DFT results

α-quartz SiO2 [P3221]
functional: DFT-PBE
remark: doubtful: it includes the strain energy of another functional's geometry
ΔE relative to C2221: 9.48 meV atom⁻¹

LaAg2In [Fm-3m], +3% biaxial strain in the (110) plane, other dimensions held
functional: DFT-PBEsol
DOS within ~0.2 eV of E_F: 0.429 states/eV per atom
mean carrier speed at the Fermi energy: 5.865 10⁵ m/s
energy difference ΔE with respect to the unstrained lattice: 18.77 meV atom⁻¹
average in-plane stress (σ_xx + σ_yy)/2 (tensile > 0): 4.244 GPa